First-principles data

r²SCAN run on rhombohedral LaAlO3 (R-3c), N_{i} diffusion, q = -1 finished: three-dimensional migration energy = 1.17 eV
r2SCAN+rVV10 run on Ga4Sb3As(100) surface (P-43m), terminated by a half layer of Sb, with 2 Ga beneath finished: E_surf = 0.86 J m⁻²